Calculated properties

We ran r2SCAN on the extrinsic stacking fault (ESF) on (0001) in hexagonal silicon (Si) (P6$_3$/mmc) (remark: not checked against measurements) and found that its fault energy per unit area is -107 mJ/m² and its unrelaxed fault energy is -101 mJ/m². When a C atom (in C3H8Si; bonded to 2 H and Si) of the adsorbed product of the step O-SiMe3* + H → O-SiMe2(CH2)* + H2 (earlier: SiMe3(NMe2) binds at O-H and loses NMe2 as HNMe2) on (101) face of alpha-cristobalite SiO$_2$ carrying 4.9 hydroxyls per square nanometre as single silanols (coverage 0.61 × 10¹⁴ cm⁻²) is calculated with HSE06 ΔSCF on r2SCAN+rVV10 geometries (remark: not checked against measurements; the product may have lower forms; less sure, as electrons probably drifted into a level that the hole pulls down; about the mean of a spin-split line), the XPS chemical shift of C 1s with respect to C bonded to 3 H and one Si in gaseous (dimethylamino)trimethylsilane is 0.71 eV. When polar o-ZrO$_2$ with 6.25% of the cations replaced by Al and 1.56% of the O sites left vacant as compensation (polar-phase (001) in-plane lattice, ε$_∥$ = +1%, this phase in its lowest-energy epitaxial orientation, single quasirandom Zr$_{30}$Al$_2$O$_{63}$ supercell) is calculated with PBEsol (remark: not checked against measurements), the energy relative to the polar orthorhombic Pca2_1 film is -4.1 meV per formula unit. We ran HISS on a defect pair of a single vacancy and the hydrogen interstitial (V$_\text{Ge}$–H$_\text{i}$) in diamond-cubic germanium (total magnetization (μB): 0 for q = -1, 1 for q = -2) (remark: the spin is unsure; this method missed its lab check) and found that its double acceptor level (-/2-) above E$_v$ is 0.53 eV and its double acceptor level (-/2-) below E$_c$ is 0.53 eV. We ran r2SCAN+rVV10 on the reaction La-O + NH3 → La-NH2 + H-O of one molecule with one La-O bond in amorphous LaAlO3 (at one 2.37 Å bond picked for a low product, with the attacked La bonded to 6 O, and the leaving O to 4 La at angles of 96°, 115° and 138° to the bond, with the molecule beside it, before it reacts) (remark: a learned potential made the glass; other bonds change too) and found that its Bader charge on the attacked La atom is 2.11 e, its Bader charge of the leaving oxygen is -1.38 e, its AIM charge on the nitrogen atom from the reactant molecule is -1.47 e and its net atomic charge of the transferred H from Bader analysis is 0.44 e. When Co at the Σ5 (310)[001] symmetric tilt grain boundary in fcc Ir (one solute atom per 0.94 nm²) is calculated with RPBE (remark: the same calculation in r2SCAN missed its lab check), the lowest segregation energy, referenced to a substitutional site in bulk Ir (negative values favour segregation) is -0.08 eV. We ran r2SCAN+rVV10//rev-vdW-DF2 on TiCl$_3$ on the Al-terminated (110) surface of Al$_3$Ti (remark: the same calculation in rev-vdW-DF2 missed its lab check; may include the slab's own magnetism) and found that its adsorbate binding energy (negative = attractive) is -2.69 eV and its formation energy referenced to solid Ti and gas-phase HCl and H$_2$ is -5.73 eV. We ran B2GP-PLYP-D3(BJ)//ωB97X-D3(BJ) on dissociative electron capture by gaseous TaCl(NH$_2$) to give Ta(NH$_2$) + Cl⁻ (remark: not checked against measurements; a ground state's spin is unsure; spin-contaminated) and found that its thermodynamic threshold energy at 0 K is 1.52 eV. We ran transition-state theory on ωB97M-V//r2SCAN+rVV10 with a CCSD(T) cluster correction on the reaction Ge2H6(g) + H* → GeH3* + GeH4(g) (exchange with a surface group; the molecule's Ge atom gives one of its own H atoms to the leaving group, and takes the surface's) at a surface Ge atom next to Si on H/Si(001)-(2×1) (in-plane supercell area 2.36 nm²) (remark: not checked against measurements) and found that its log₁₀ of the first-order rate constant for reaction from the adsorbed state, in s⁻¹, at 800 °C is 5.5 and its log₁₀ of the first-order rate constant for reaction from the adsorbed state, in s⁻¹, at 1000 °C is 6.8. When a single He atom on a freestanding 1H-WS$_2$ monolayer with one S vacancy in the top surface (in its physisorption well on the upper side) is calculated with r2SCAN+rVV10, the total magnetic moment μ$_{tot}$ (spin contribution) is 0.00 Bohr magnetons. We ran scalar-relativistic r2SCAN on the isolated neutral Ca–Au diatomic system (lowest state found, φ defined by V(r) = (Z_1Z_2e²/4πε_0r)φ(r)) (remark: not checked against measurements) and found that its φ(r = 2.2 Å) is -0.000208. We ran LAK + Landauer transport on the Σ3 (112)[1-10] symmetric tilt grain boundary in CsCl-type RhAl (remark: the same calculation in r2SCAN missed its lab check on pure metals' clean boundaries) and found that its Sharvin-corrected specific resistance is 1.91 fΩ m², its electron reflection coefficient R (mean) is 44.1 % and its specific Landauer conductance (per unit area) is 0.2306 ×10¹⁵ S/m². When the formation of [Ti(H$_3$SiO$_4$)(OH)$_5$]²⁻ from [TiO(OH)$_4$]²⁻ and H$_4$SiO$_4$ in aqueous solution (ligand, in any protonation state: silicate) is calculated with r2SCAN-D4/SMD//B3LYP-D4 with 12 explicit outer waters (remark: not checked against measurements, and ωB97M-V/SMD's mean absolute error on binding constants is 1.8 log units), the decadic logarithm of K$_{eq}$ at 25 °C is 3.7. We ran LAK on r2SCAN geometries on a Zn atom (neighbours O at 1.98, 2.03, 2.04 and 2.14 Å; H at 1.71 Å; nearest metal Ga at 2.84 Å; 1.71 Å from the defect) at interstitial H (charge -1; as H on metal; nearest metals Zn at 1.7 Å, Ga at 1.8 Å, Zn at 2.7 Å, Ga at 2.9 Å and Zn at 3.0 Å) in amorphous InGaZnO4 (remark: such values missed their lab check; a learned potential made the glass; usually not the lowest form at this charge) and found that its C_Q (e²qQ/h) of ⁶⁷Zn is -14.5 MHz and its quadrupolar asymmetry parameter η$_Q$ is 0.79. We ran r2SCAN on a defect pair of a magnesium vacancy and the hydrogen interstitial (V$_\text{Mg}$–H$_\text{i}$) in cubic magnesium oxide (MgO) (Fm$\bar{3}$m) (q = -1, C_4v) and found that its H–O bond length at the defect is 0.983 angstrom, its H···A distance (A = nearest acceptor faced by the defect H, here O) is 2.44 angstrom and its net integrated spin magnetization is 0 Bohr magnetons. We ran r2SCAN+rVV10 on a gain peak (mostly the antisymmetric N-H stretch of hydrogen-bonded NH2 bonded to Al) in the infrared difference spectrum (after less before, reacting groups only, field normal to the surface, 20 cm-1 line width) of the step N-H* + Hf(NMe2)4 → N-Hf(NMe2)3* + HNMe2 on NH$_2$/H-terminated AlN(10$\bar{1}$0) (one NH$_2$ on each surface Al, one H on each surface N) (0.9 nm² per periodic cell) (remark: not checked against measurements; noisy force constants; the product may have lower forms) and found that its increase in I$_{IR}$ per cell, reported as one line of the same peak amplitude is 5.2 km/mol. When orthorhombic Li$_4$La$_3$Ge$_4$ (Immm) (r²SCAN geometry, a < b < c setting) is calculated with PBEsol + Boltzmann transport with a constant relaxation time (remark: the same calculation in r2SCAN missed its lab check on Hall coefficients for a constant mean free path; so anisotropic that a polycrystal's value can lie far from the mean), the ordinary Hall effect (OHE) coefficient in a weak a-axis magnetic field at 295 K (negative for electrons) is -2.74 ×10⁻¹⁰ m³/C, the ordinary Hall coefficient R$_0$ at 295 K in a weak field parallel to b (negative for electron-like carriers) is 4.20 ×10⁻¹⁰ m³/C, the ordinary weak-field Hall coefficient at 295 K with the field along the c axis (negative for electron-like carriers) is 11.7 ×10⁻¹⁰ m³/C and the directionally averaged low-field Hall coefficient R$_0$ at T = 295 K is 4.39 ×10⁻¹⁰ m³/C. We ran scalar-relativistic Hartree-Fock on the isolated neutral Sc–Sn diatomic system (pair energy minus the sum of the isolated-atom energies, lowest state found) (remark: not checked against measurements) and found that its interaction energy at a separation of 1.2 Å is 78.96 eV, its interaction energy at a separation of 1.3 Å is 54.88 eV, its interaction energy at a separation of 1.4 Å is 38.14 eV, its interaction energy at a separation of 1.5 Å is 26.38 eV, its interaction energy at a separation of 1.6 Å is 18.42 eV and its interaction energy at a separation of 1.8 Å is 9.259 eV. When the first intermediate in the aqueous cleavage of the Si-Si bond of Si(SiH3)2(OH)-SiH3 (a cluster model of silicon) by H2F3⁻ (3 further explicit waters, etchant at 1 mol/L, associative path; at this point: adduct) is calculated with ωB97M-V/SMD//B3LYP-D4, the Wiberg bond order (WBO) of the silicon–silicon bond to the leaving group is 0.95, the IAO charge on the central Si atom is 0.58 e, the IAO atomic charge on the departing Si atom is 0.36 e and the Wiberg bond index of the newly formed Si–F bond is 0.36. When an adlayer of NH3 on Mo(111) (1.2 nm² cell) is calculated with RPBE//rev-vdW-DF2 (remark: at best metastable in rev-vdW-DF2), the E$_{ads}$ per adsorbate at 10.0 nm⁻² (average, negative = bound) is 0.00 eV. We ran ωB97M-V//ωB97X-D3(BJ) on the gas-phase dissociative electron attachment e⁻ + ZnMe(CH2SiMe3) → Zn(CH2SiMe3) + CH3⁻ (remark: not checked against measurements) and found that its thermodynamic threshold energy at 0 K is 3.11 eV. When the reaction WF6 → WF5* + F* at a full inhibitor layer of bis(dimethylamino)dimethylsilane (bound by SiMe2(NMe2)2 → SiC4H12N* + C2H6N*; 1.1 per nm²), less one molecule per cell, on bare TiN(100) surface (at a gas pressure of 10 Pa, in a 1.78 nm² simulation cell) is calculated with transition-state theory on r2SCAN+rVV10 (remark: not checked against measurements; its electronic state is in doubt; with estimated vibrations), the log10 of the net turnover frequency in s⁻¹ at 250 °C, neglecting competing reactions is 4.1, the log10 of the net turnover frequency in s⁻¹ at 400 °C, neglecting competing reactions is 4.1 and the log10 of the net turnover frequency in s⁻¹ at 550 °C, neglecting competing reactions is 4.0. We ran PBE0-D3(BJ)/SMD//B3LYP-D4 on Si–Si bond cleavage by aqueous OH⁻ at the (111)-like SiH-Si corner site of the H-terminated Si10 cage cluster (with 3 extra water molecules treated explicitly, 1 mol L⁻¹ etchant, direct pathway involving no adduct) (remark: this method missed its lab check) and found that its Gibbs free energy of the reactant complex relative to the separated reactants at 25 °C is 29.2 kJ mol⁻¹, its free energy of the first transition state (Si–O bond formation, Si–Si bond breaking and hydrogen transfer) with respect to the isolated reactants at 25 °C is 69.2 kJ mol⁻¹, its ΔG of the intermediate vs. separated reactants (bond broken, new group bound to the center, 25 °C) is 32.1 kJ mol⁻¹, its ΔG‡(TS2, H transfer) measured from the separated reactants at 25 °C is 58.7 kJ mol⁻¹ and its Gibbs free energy change from the separated reactants to the product complex at 25 °C is -27.0 kJ mol⁻¹. We ran r2SCAN on an O atom (bonded to 1 In and 2 Ga; 2.72 Å from the defect) at interstitial H (charge -1; as H on metal; nearest metals Ga at 1.5 Å, In at 2.3 Å, In at 2.5 Å, In at 3.3 Å and Ga at 3.4 Å) in amorphous indium-gallium oxide (3:1 In:Ga) (remark: such values missed their lab check; a learned potential made the glass; usually not the lowest form at this charge; includes a lasting rearrangement of the glass) and found that its ¹⁷O quadrupolar coupling constant C_Q is 5.32 MHz and its quadrupolar asymmetry parameter η$_Q$ is 0.14.